Simulation summary

ωB97X-D3(BJ) gives gaseous WHF5⁻ (doublet, anion of: pentafluorohydridotungsten) a maximum bond angle θ(F-W-H) of 179 degrees.